First-principles data

Crystal; Symmetry; System; Functional; Result
MnCo₂Ge; #225; cadmium substitutional on manganese, Cd doping level: 25%; PBEsol+DMFT; "largest long-lived d-shell local moment in the paramagnetic state 3.317 μB; maximum equal-time d-shell moment 3.513 μB"
Sr₃Al₂As₄; #15; -; HSE; "a-axis lattice constant 13.55 Å; b lattice parameter 10.48 Å; c 6.845 Å"
Zr₃SiGe₂; #15; -; GGA-PBEsol; E_form -0.93 eV/atom
Sr2TlSbO6; R-3; neutral H interstitial, 30-atom cell; TASK; "calculated max. energy gap near E_F 1.764 eV; calculated energy gap between occupied and unoccupied states 0.000 eV"